Simulation summary

| Compound | Symmetry | Case | Functional | Remark | Result |
|---|---|---|---|---|---|
| SnZnAuTi | Pmmm, No. 47 | - | PET-OMAD-S (machine-learned potential) | - | enthalpy of formation -0.33 eV per atom |
| VTaZnO6 | P1, No. 1 | - | PBEsol | - | longest center-to-vertex distance in the Zn coordination polyhedron 1.998 Å |
| CoCs2S2F | P-3m1, No. 164 | ε_[0001] = +0.75%, uniaxial | HSE06 | - | cell volume per atom 22.2 Å³ per atom |
| LaAgZn2Al | Imm2 | - | PBEsol | - | bulk modulus 81 GPa |
| ZnLiRbF6 | P312, No. 149 | ε_[0001] = +1.5%, uniaxial | HSE06 | - | softest optical mode frequency at q = 0 (negative if unstable) -440.6 1/cm |
| AlPd2Ta | P4/mmm, No. 123 | - | MS2 | doubtful: it includes the strain energy of another functional's geometry | enthalpy of formation -0.59 eV per atom |
| Cd7MgSSe7 | P3m1, No. 156 | biaxially strained by -0.5% in the (0001) plane | HSE06 | without LO-TO splitting | highest-frequency Γ mode without LO–TO splitting 307 1/cm |
| TaScO4 | Cmmm, No. 65 | - | HSE06 | - | calculated minimum direct band gap 4.263 eV |
| W2MoGeC4 | P3m1 | - | PBEsol | - | density of states within about 0.2 eV of the Fermi energy 0.502 states/eV per atom; Hill shear modulus 56.27 GPa; Hill-averaged Young's modulus 156.0 GPa; stiffness matrix element C11 297.2 GPa; stiffness matrix element C12 168.6 GPa; stiffness matrix element C13 183.3 GPa |
| Nb4CN | Cmmm, No. 65 | - | PBEsol | - | density of states within about 0.2 eV of the Fermi energy 0.643 states/eV per atom |
| Al4RuZr5 | P4/mmm, No. 123 | - | AM05 | doubtful: it includes the strain energy of another functional's geometry | enthalpy of formation -0.44 eV per atom |
| Nb3W2Mo | P2/m | +2.25% uniaxial strain along [001], other dimensions held | TM | - | density of states within about 0.2 eV of the Fermi energy 0.703 states/eV per atom |
| Cd2BeSTe2 | Cm, No. 8 | - | PBEsol | doubtful | ε(0) 11.0 |
| Zn2Cd2MgS5 | Imm2, No. 44 | biaxially strained by +1% in the (001) plane | HSEsol | - | calculated minimum direct band gap 2.722 eV; E(ε) − E(0) 0.913 meV per atom; avg. in-plane stress (+ = tension) 0.659 GPa |
| SnCu2Cl6 | R3, No. 146 | - | rVV10 | - | calculated band-gap energy 0.35 eV |
| RbNaMgSe2 | I-4m2 | - | PET-OMat-S (machine-learned potential) | - | bulk modulus 19 GPa |
| WSc2C2 | C2/c, No. 15 | - | r²SCAN | - | crystal density 7.070 g/cc; average nearest-neighbour interatomic distance 2.129 Å; a-axis length 5.470 Å; b 9.744 Å; length of lattice vector c 5.486 Å; angle between the a and c axes of the conventional cell 106.9 degrees |
| B2Al4P5As | P3m1, No. 156 | - | LDA | - | calculated band-gap energy 0.66 eV |
| Bi4TeSe5 | Cm, No. 8 | - | HSE06+D3(BJ) | - | calculated band-gap energy 0.74 eV |
| In3Y6PN2 | C2/m, No. 12 | - | r²SCAN | - | density of states within about 0.4 eV of the Fermi energy 0.420 states/eV per atom |
| TlKSeS | Ima2, No. 46 | - | PET-OMAD-S (machine-learned potential) | - | Hill shear modulus 10.89 GPa; Hill-averaged Young's modulus 28.06 GPa; highest Γ-point phonon frequency of the simulation cell 266.6 1/cm; mixing energy relative to KTlSe2 and KTlS2 in the I4/mcm structure 5.382 meV per atom; Poisson's ratio (Voigt–Reuss–Hill average) 0.289; polycrystalline longitudinal sound velocity 2.593 km s⁻¹ |
| PtMnTiHf | P4mm, No. 99 | - | PBEsol | - | softest optical mode frequency at q = 0 (negative if unstable) 111.3 1/cm |
| SnBaTeO6 | P-6c2, No. 188 | - | r²SCAN+D3(BJ)-ATM | - | calculated band-gap energy 3.45 eV |
| K2SeS | P6_3mc, No. 186 | - | PET-OMAD-S (machine-learned potential) | - | vt (polycrystal) 1.925 km s⁻¹; Debye temperature from elastic constants 203.1 K |